First-principles data

compound	symmetry	case	functional	remark	result	measured
InAlS3	Cm	two-dimensional (2D) nanosheet, layer count 1	PBE+D3(BJ)	doubtful	ionization energy 6.50 eV	-
PNbO4	Pna21	-	DFT (PBEsol)	doubtful	hole mass (harmonic mean over directions) 2.692 m_e	-
MgCoF4 (010)	Cmmm	6.6 Å thick film	DFT (PBEsol)	-	ionization energy 5.34 eV	-
Ti2Co3Al3 (11-20)	R3m	4.1 Å thick film	DFT (PBEsol)	-	work function 3.94 eV	-
Sc4PdPt3Sb4	P-43m	-	DFT (PBEsol)	-	density 8.991 g/cm³; mean distance to the nearest neighbour 2.724 Å; lattice constant a 6.307 Å; mean distance from Pd to its 8 nearest neighbours 2.729 Å; mean distance from Pt to its 8 nearest neighbours 2.732 Å	-
InAlP2	P3m1	-	HSE06+D3(BJ)-ATM	-	calculated widest gap near the Fermi level 2.090 eV; calculated gap between filled and empty levels 2.090 eV	Al0.5In0.5P (alloy, F-43m): smallest direct gap = 2.61 eV (film, 6e+17 carriers per cm³, p-type cladding layer in laser structure, photoreflectance)
Al4As3P	P-43m	-	DFT (PBEsol)	-	Vickers hardness (empirical estimate) 6.203 GPa; longitudinal speed of sound in a polycrystal 6.199 km/s; transverse speed of sound in a polycrystal 3.477 km/s; elastic Debye temperature 409.8 K	-
KCaCO3F	P-6m2	(11-20) surface, 10.3 Å film	vdW-DF-cx	-	surface energy 0.63 J/m²	-
lithium thiogallate (110)	I-42d	4.0 Å thick film	optB88-vdW	-	electron affinity 3.36 eV	-
ScIn3O6	R3	Cd substituting for In (site 2 of 3), 16.7% Cd	AM05	-	net spin moment of the cell 1 μB; largest spin moment on one atom 0.158 μB	-
HfSnSi2O8	I-4m2	-	DFT (PBE)	-	hole mass (harmonic mean over directions) 2.349 m_e; shear modulus (Hill average) 94.19 GPa; Young's modulus (Hill average) 243.9 GPa; highest zone-centre vibration of the computed cell 969.1 cm⁻¹; energy of mixing from HfSiO4 and SnSiO4 in the I41/amd structure -6.242 meV/atom; Poisson's ratio (Hill average) 0.295	-
Al2InGaN3As	Amm2	-	PET-OMat-S (machine-learned potential)	-	energy of mixing from In3GaN3As and Al3GaN3As in the Amm2 structure -66.09 meV/atom	-